Simulation summary

compound & case & functional & remark & result \\
\hline
otherwise H-covered Si(111) & reaction CH3* + H* → CH4(g) (recombinative desorption) at two neighbouring top atoms (Si-CH3 and Si-H), 1.15 nm² cell & HSE06-D3(BJ)//r²SCAN+rVV10 & a state with two lone dangling bonds may have a lower, spin-polarized form; its k-points omit Γ, so the gap may be too wide & theoretical thin-slab band gap including surface states after the reaction and removal of any gaseous product 1.43 eV; vacuum-referenced highest occupied level of the reacted slab once any volatile product has desorbed -5.21 eV; vacuum-aligned lowest empty level of the slab after reaction and purge of any gaseous product -3.77 eV \\
α-cristobalite SiO$_{2}$(101) with a single-silanol surface concentration of 4.9 × 10¹⁴ cm⁻² & reaction O-ZrCl3* + H → O-ZrCl2* + HCl (ligand's removal by a hydrogen atom; following O-H* + ZrCl4 → O-ZrCl3* + HCl; the grafted Zr is bonded to one O and one OH of the surface), cell area 1.63 nm² & HSE06-D3(BJ)//r²SCAN+rVV10 & - & theoretical HOMO–LUMO gap of the thin slab before reaction (including surface states) 5.75 eV; E$_{HOMO}$ − E$_{vac}$ of the slab before the reaction step -8.90 eV; position of the initial slab's lowest empty electronic state relative to E$_{vac}$ -3.15 eV; theoretical E$_{gap}$ (thin slab, incl. surface states, TS) 2.33 eV; theoretical thin-slab band gap including surface states after the reaction and removal of any gaseous product 2.52 eV; vacuum-referenced highest occupied level of the reacted slab once any volatile product has desorbed -4.94 eV \\
β-Si3N4(0001) with 6.0 NH2 and 6.0 NH per nm² & etch step (*N)2GeF2 + HF(g) + H2O(g) → (*N)GeF3···*NH + H2O(g) (HF adding across the Ge-N back bond, with H2O as the proton's relay; once the site has reacted with 1 HF; Ge in place of the reacting Si atom; the site also has a dative bond to *NH2), 1.50 nm² cell & HSE06-D3(BJ)//r²SCAN+rVV10 & - & theoretical HOMO–LUMO gap of the thin slab before the step, including surface states 4.49 eV; E$_{HOMO}$ − E$_{vac}$ of the slab before reaction -5.33 eV; lowest unoccupied orbital energy of the initial slab on the absolute vacuum scale -0.84 eV; theoretical electronic gap of the thin slab model at the TS geometry, counting surface states 4.81 eV; theoretical thin-slab band gap including surface states after the reaction step and removal of any gaseous product 4.65 eV; vacuum-referenced energy of the slab's highest occupied state after reaction and desorption of any volatile product -5.52 eV \\